Simulation summary

Q: What does r2SCAN give for Cs2LiGaF6 (P-3m1, #164)?
A: The Li NQCC (absolute value) is 0.107 MHz, the Li NQR frequency ν_NQR (highest line) is 0.054 MHz, the principal component of the electric field gradient at the gallium site is -1.90 ×10²¹ V/m², the η of the EFG at Ga is 0.00, the Ga NQCC (absolute value) is 7.86 MHz and the Ga NQR frequency ν_NQR (highest line) is 3.93 MHz.

Q: What does r2SCAN+rVV10 give for CuAu-ordered InAlAs2?
A: The CBM effective mass is 0.10 m_e.

Task: estimate the r2SCAN+rVV10 shifted to the HSE06 gap result for C4H6NiS6 (P21/c, #14).
Answer: refractive index at 589 nm nearly normal to the bc plane 2.03, refractive index along the b axis at 589 nm 2.50 and n(589 nm) at 5° from c 3.19

Task: estimate the r2SCAN shifted to the HSE06 gap result for La3NpO8 (Cmcm, #63).
Answer: long-wavelength limit of the optical refractive index n∞ 2.15, electronic contribution to the dielectric constant 4.63, index of refraction n for 589 nm light 2.22, long-wavelength birefringence 0.008, birefringence at a wavelength of 589 nm 0.012 and Abbe number 19

Q: What does r2SCAN+U give for 2H-AgCoO2 (P63/mmc, #194)?
A: The CBM effective mass is 0.70 m_e.

Q: What does r2SCAN+U give for Bi2NiAlO6 (R3, #146)?
A: The Ni NQCC (absolute value) is 1.24 MHz and the Ni NQR frequency ν_NQR (highest line) is 0.718 MHz.

Task: estimate the r2SCAN result for Ba4ZnIr2O10 (Cmc21, #36).
Answer: 5p orbital population per Ba atom (occupied states) 5.9, barium 5p band centre (filled states only, valence band top at zero) -11.93 eV, 3d orbital population per Zn atom (occupied states) 9.9, zinc 3d band centre (filled states only, valence band top at zero) -5.52 eV, 5d orbital population per Ir atom (occupied states) 6.4 and iridium 5d band centre (filled states only, valence band top at zero) -4.61 eV

Task: estimate the r2SCAN+rVV10 result for C5H8N4O3 (P21, #4).
Answer: Pugh's ratio B/G 2.56, longitudinal speed of sound 3.84 km s⁻¹, transverse elastic wave velocity vt 1.95 km s⁻¹, vm 2.18 km s⁻¹, Debye temperature θD 313 K and minimum lattice thermal conductivity κ_min 1.0 W m-1 K-1